First-principles data

Task: estimate the DFT (r2SCAN) result for hexagonal InY3N2 [#194].
Answer: mean surface energy of the equilibrium shape 1.23 J/m², share of the equilibrium shape on its main form of face 45 %, flatness of the equilibrium shape 1, elongation of the equilibrium shape 1.4, sphericity of the equilibrium shape 0.92 and formation energy of a 5 nm particle -1.280 eV per atom

Task: estimate the r2SCAN+rVV10 result for stannite SnZnAg2S4.
Answer: shear modulus 17 GPa and Young's modulus 46 GPa

Q: What does DFT (r2SCAN) give for a (110)-oriented tetragonal Au4Pd4Zr surface [#139] (remark: on (110), next to Pd)?
A: The barrier to splitting adsorbed H2S in r2SCAN is 0.33 eV and the transition-state energy for splitting H2S in r2SCAN is -0.188 eV.

Task: estimate the the study of doping limits (r2SCAN+rVV10, against HSE06's band edges) result for tetragonal Ga2SeS2 [#109].
Answer: n-type doping limit below the conduction-band bottom 0.66 eV

Q: What does r2SCAN+rVV10 give for triclinic SnAg4Se5 [#2]?
A: The shear modulus is 8 GPa and the Young's modulus is 22 GPa.

Task: estimate the r2SCAN+rVV10 result for a (021)-oriented monoclinic GdTl3Br6 surface [#5].
Answer: surface energy 0.19 J/m2

Task: estimate the DFT (r2SCAN) result for cubic Sn4Ni3Th3 [#220].
Answer: formation energy -0.64 eV/atom

Q: What does DFT (r2SCAN) give for monoclinic Al2Ge2O7 [#15]?
A: The formation energy is -2.48 eV/atom.

Q: What does hybrid DFT (HSE06) give for Al2MgO4 spinel?
A: The complexity factor of the electrons in HSE06 is 1, the electron mass in HSE06, in the lightest direction is 0.39 mₑ, the electron mass in HSE06, in the heaviest direction is 0.39 mₑ, the least vertical distance from the electrons' band to the next, near its edge, in HSE06 is 2.82 eV, the assured complexity factor of the electrons in HSE06 is 1 and the assured density-of-states mass of the electrons in HSE06 is 0.39 mₑ.

Q: What does hybrid DFT (HSE06) give for Mg2ZnS3 [Cc]?
A: The theoretical least direct gap is 4.14 eV.

Task: estimate the DFT (r2SCAN) result for hexagonal Ni3TlS3 [#176].
Answer: formation energy -0.44 eV/atom

Q: What does hybrid DFT (HSE06) give for orthorhombic Zn4CdO5 [#36]?
A: The volume is 12.7 Å³/atom.